organosilicate glass (SiCOH) with CH3/Si = 1/3 (Si30C10O55H30 model), one Xe atom, at one supercell's bottleneck, with a closest Xe–H contact of 2.86 Å and its centre 1.46 Å from the nearest atom of the empty host by PBE0-D3(BJ) on r2SCAN+rVV10 geometries (remark: not checked against measurements; the glass is a bond-switching model) -> percolation barrier for permeation through the glass, measured from the free gas 0.98 eV, energy barrier for diffusion along the easiest path through the glass (highest point minus lowest-energy site) 1.37 eV
a-SiO2 surface, OH coverage 4.1 nm⁻², reaction O-Si(nPr)(OMe)2* + H2O → O-Si(nPr)(OH)(OMe)* + MeOH (co-reactant's ligand exchange; following O-H* + Si(nPr)(OMe)3 → O-Si(nPr)(OMe)2* + MeOH; the grafted Si is bonded to one O of the surface), 1.45 nm² surface cell by transition-state theory on r2SCAN+rVV10 (remark: this method missed its lab check on barriers; one patch of a glass that a learned potential made) -> common logarithm of the barrier-crossing frequency per free site, in s⁻¹, from the gas at 1 Torr and 100 °C -6.5, common logarithm of the barrier-crossing frequency per free site, in s⁻¹, from the gas at 1 Torr and 200 °C -4.9, common logarithm of the barrier-crossing frequency per free site, in s⁻¹, from the gas at 1 Torr and 300 °C -3.8, common logarithm of the barrier-crossing frequency per free site, in s⁻¹, from the gas at 1 Torr and 400 °C -3.1, log k (base 10, s⁻¹) referenced to the adsorbed state, T = 100 °C -0.4, log k (base 10, s⁻¹) referenced to the adsorbed state, T = 200 °C 2.2
wet-chemical oxidation of the Ge-H bond in GeH(GeH3)F-H (cluster model for Ge) with an aqueous H2O2 solution, 3 extra explicit H2O, [etchant] = 1 M, multistep oxidation pathway by r2SCAN-D4/SMD//B3LYP-D4 (remark: this method missed its lab check; ωB97M-V's barriers for Ge and SiGe are far above those from measured etch rates) -> maximum Gibbs energy rise from the reactants or any minimum to a later transition state at 25 °C 101.1 kJ/mol, log10 of the Eyring rate constant per bond (s⁻¹) at 25 °C and 1 M etchant -4.9
non-symmetric 111° grain boundary on (1 0 1)_1/(-5 -3 1)_2 in NiSi of the MnP type by r²SCAN -> largest interstitial site radius, center to nearest nucleus 2.11 Å
low-density amorphous InGaZnO4 (5.24 g/cm³), O atom (neighbours Zn at 1.93 Å (which has 4 O), In at 2.01 Å (3 O), In at 2.12 Å (5 O); 2.68 Å from the defect) at an O vacancy (charge +1; the missing O was bonded to 3 In and 1 Zn; nearest metals In at 1.6 Å, In at 2.0 Å, In at 2.8 Å, Zn at 2.8 Å and Zn at 3.3 Å) by r²SCAN (remark: a learned potential made the glass; this form is never the stable one in HSE06) -> atomic s spin population ρs in the PAW sphere 0.005 electrons, p-orbital spin population in the atom's PAW sphere 0.091 electrons
two-atom system of uncharged F and Cd in free space, lowest state found, referenced to the free atoms by scalar-relativistic LDA (remark: not checked against measurements) -> E_int at R = 0.2 Å 8056.0 eV, E_int at R = 0.25 Å 4963.3 eV, E_int at R = 0.3 Å 3241.1 eV, E_int at R = 0.35 Å 2234.9 eV, E_int at R = 0.4 Å 1606.3 eV, E_int at R = 0.45 Å 1173.3 eV
NHNH/Ir(211) by r2SCAN+rVV10//rev-vdW-DF2 (remark: the same calculation in rev-vdW-DF2 missed its lab check) -> adsorption energy (negative values indicate binding) -3.30 eV, formation energy with NH3(g) and H2(g) as reference states 0.28 eV
amorphous oxide of In and Ga in the atomic ratio 1:2, O atom (bonded to 3 Ga; 2.42 Å from the defect) at an O vacancy (charge +2; the missing O was bonded to 4 Ga; nearest metals Ga at 2.1 Å, Ga at 2.1 Å, Ga at 2.1 Å, Ga at 2.2 Å and Ga at 3.3 Å) by r²SCAN (remark: such values missed their lab check; a learned potential made the glass) -> ¹⁷O quadrupole coupling C_Q (eQV_zz/h) 6.58 MHz, η (EFG) 0.02
gas-phase ion-pair formation e⁻ + ZrCl3(NEtMe) → ZrCl3⁻ + NEtMe⁺ (rearranged) + e⁻ by PBE0-D3(BJ)//ωB97X-D3(BJ) (remark: not checked against measurements; a ground state's spin is unsure) -> reaction threshold energy from thermochemistry at 0 K 7.77 eV
gas-phase electron-impact dissociative ionization C2F5COF + e⁻ → F⁺ + CF3CFCFO + 2e⁻, parent molecule: pentafluoropropionyl fluoride by r2SCAN-D4//ωB97X-D3(BJ) -> reaction threshold energy from thermochemistry at 0 K 21.91 eV
interstitial N2 molecule in a-InZnO with In:Zn = 1:3, at a site beside a void where it rests at charge 0 as an N2 molecule, with N bonded to Zn at 2.06 Å, and N bonded to Zn at 2.46 Å, Fermi level at the conduction band minimum, against N2 gas by HISS (remark: a learned potential made the glass; not checked against measurements; without dispersion; one site in one model) -> energy required to form the defect in charge state 0 1.61 eV
Mo(110) with one threefold-site O atom per two top-layer Mo atoms (2×1 periodicity), surface Mo atom (bonded to 2 O and 10 Mo, and to I of the adsorbate; 1.1 Å below the adsorbate-free surface's top heavy atom) beside intact adsorbed EtI, adsorbed at a surface density of 0.89 × 10¹⁴ per cm² by RPBE ΔSCF on r2SCAN+rVV10 geometries (remark: its lab check passed, but had no case like this) -> Fermi-referenced Mo 3d5/2 XPS binding energy calibrated to a single measured peak 228.27 eV, ΔEB(Mo 3d5/2) relative to the substrate line 0.37 eV
HF-assisted hydrolysis of the Si–N bond in the silicon nitride cluster model Si(OH)3-NH2 in aqueous solution, associative pathway, 3 additional explicit waters, etchant concentration 1 mol/L by PBE0-D3(BJ)/SMD//B3LYP-D4 (remark: this method missed its lab check; another path, with a much lower barrier, may be taken instead; ωB97M-V's Si-N barriers are far below those from measured etch rates) -> maximum Gibbs energy rise from the reactants or any minimum to a later transition state at 25 °C 21.3 kJ/mol, log10 of the Eyring rate constant per bond (s⁻¹) at 25 °C and 1 M etchant 9.1
adlayer of RuCp on Al-terminated RuAl(100), surface cell area 1.61 nm² by rev-vdW-DF2 (remark: not checked against measurements) -> mean energy of formation per adsorbate from Ru(s), CH4(g) and H2(g) at 0.6 per nm² 4.78 eV, mean energy of formation per adsorbate from Ru(s), CH4(g) and H2(g) at 1.2 per nm² 4.73 eV, mean energy of formation per adsorbate from Ru(s), CH4(g) and H2(g) at 1.9 per nm² 4.70 eV, mean energy of formation per adsorbate from Ru(s), CH4(g) and H2(g) at 2.5 per nm² 4.71 eV, mean energy of formation per adsorbate from Ru(s), CH4(g) and H2(g) at 3.1 per nm² 4.79 eV, mean energy of formation per adsorbate from Ru(s), CH4(g) and H2(g) at 3.7 per nm² 4.92 eV
amorphous-phase Ru65B35, amorphized by a melt-quench cycle by GGA-PBEsol (remark: a learned potential made the glass) -> N(EF) 0.74 states/(eV atom)
entrance-channel complex of the gas-phase PtCl2(CO)2 + SiH2I2 → PtClI(CO)2 + SiH2ClI exchange reaction, spin singlet by ωB97X-D3(BJ) -> distance between the Si and Cl atoms that become bonded in the reaction 4.06 Å, Mayer bond index of the Si-Cl bond that the reaction creates 0.00